DFT results

| formula | space group | case | functional | remark | surface energy per unit area [J/m2] |
|---|---|---|---|---|---|
| MnNi2Zn | #139 | (100) surface plane, film thickness 5.6 Å | PET-OMat-S (machine-learned potential) | - | 1.89 |
| Ti3Se4 | #12 | (010) surface plane, film thickness 8.7 Å | PET-MAD-S 1.6 (machine-learned potential) | - | 0.74 |
| Sc2In3 | #83 | (100) surface plane, film thickness 10.6 Å | SevenNet-0 (machine-learned potential) | - | 0.95 |
| CrMn2C | #63 | (110) surface plane, film thickness 10.1 Å | DFT-PBEsol | doubtful | 3.97 |
| ScHfZn2 | #123 | (110) surface plane, film thickness 6.9 Å | r2SCAN+SOC | doubtful: it includes the strain energy of another functional's geometry | 1.64 |
| Sc4IrCu2In | #166 | (11-20) surface plane, film thickness 9.3 Å | DFT-r2SCAN | - | 1.31 |
| MgHg2Se3 | #44 | (100) surface plane, film thickness 6.5 Å | SevenNet-l3i5 (machine-learned potential) | - | 0.25 |
| IrNiGe2 | #26 | (010) surface plane, film thickness 11.9 Å | DFT-r2SCAN | - | 2.38 |
| CoNi2 | I41/amd | (001) surface, 5.2 Å film | MEAM (force field) | - | 1.99 |
| Mg2Pb2Se3Te | P1 | (010) surface, 8.3 Å film | DFT-PBEsol | - | 0.39 |
| AuCu2In4 | C2/m | (100) surface, 7.1 Å film | DFT-PBEsol | - | 0.95 |
| B20 NiSi | - | (001) surface plane, film thickness 4.5 Å | BLYP | doubtful: it includes the strain energy of another functional's geometry | 0.32 |
| MnFe2Co8Ni | #35 | (010) surface plane, film thickness 15.7 Å | DFT-r2SCAN | doubtful: it includes the strain energy of another functional's geometry | 2.18 |
| MgCd3SeTe3 | #156 | (11-20) surface plane, film thickness 11.3 Å | DFT-HSE06 | - | 0.23 |
| MgTaNi2 | #123 | (110) surface plane, film thickness 4.3 Å | r2SCAN+rVV10 | - | 1.89 |
| Hg3Zn2Se2Te3 | #8 | (010) surface plane, film thickness 6.5 Å | PET-OMAD-S (machine-learned potential) | - | 0.21 |